First-principles data

| Compound | System | Functional | Average W–F bond length [Å] | Average W–OH bond length [Å] | Average W–O distance to the coordinated water molecules [Å] | Hydrogen-bond number N_HB (donor: solute, acceptor: outer waters) | Count of accepted hydrogen bonds from outer-sphere water |
|---|---|---|---|---|---|---|---|
| aqueous [WF(OH)4(H2O)]⁻ | octahedral, triplet | B3LYP-D4/C-PCM with 12 explicit outer waters | 2.072 | 2.018 | 2.220 | 6 | 7 |